Simulation summary

We ran LAK ΔSCF on r²SCAN geometries on a Zn atom (with a share of the trapped electrons; neighbours O at 1.93, 2.00 and 2.08 Å; nearest metal In at 2.52 Å; 1.8 Å from the defect) at an O vacancy with one H 2.7 Å away (charge -1; as H on metal; the missing O was bonded to 1 In, 1 Ga and 1 Zn; the metals nearest to the vacant site are Zn at 1.8 Å, In at 1.8 Å, In at 2.8 Å, In at 2.9 Å and Ga at 3.1 Å) in amorphous mixed oxide of indium, gallium and zinc in the atomic proportions 4:2:3 (remark: not checked against measurements; a learned potential made the glass; metals trap two of the electrons, and in HSE06 such forms are almost never as stable as charge +1; without the cell's charged background, about 0.2 eV higher per unit of positive charge) and found that its core-level Zn 2p binding-energy shift (relative to its element's mean in the defect-free film) is -0.18 eV.
We ran r2SCAN meta-GGA on monoclinic (P21/c) ZrO2 with Al on 6.25% of the cation sites and Ta on 6.25% of the cation sites (clamped to the polar phase's (001) plane at 0% biaxial strain, in its own lowest orientation, one quasi-random Zr28Al2Ta2O64 cell) (remark: not checked against measurements) and found that its energy relative to the polar Pca21 film is -27.9 meV per formula unit.
When a Cl atom (bonded to Mo, and to Ta of the surface; Cl-Mo 2.44 Å, Cl-surface Ta 2.41 Å; one of 2 alike) of intact adsorbed MoCl5 on clean, distorted cubic TaN(100) surface (adsorption density 0.65 nm⁻²) is calculated with RPBE ΔSCF on r²SCAN+rVV10 geometries (remark: its lab check passed, but had no case like this; the thin slab distorts; the surface is metastable, as it has a lower form; may be in another magnetic state; the slab is probably too thin, so it may be 0.4 eV off), the core-level Cl 2p3/2 binding energy (from the Fermi level, calibrated to one measured line) is 199.26 eV.
When the transfer of one hydrogen atom from (CH3)3CNH2* to the surface, leaving CH3C(CH2)(CH3)NH2*, on Ir(111) initially covered with 1.9 Cp rings/nm² (1.61 nm² surface supercell) is calculated with r²SCAN+rVV10//rev-vdW-DF2 (remark: the same calculation in rev-vdW-DF2 missed its lab check on clean surfaces' barriers; the layer has a lower arrangement that the search missed; any barrier to entering the layer is left out), the energy of the transition state relative to the gas-phase reactant is -0.76 eV.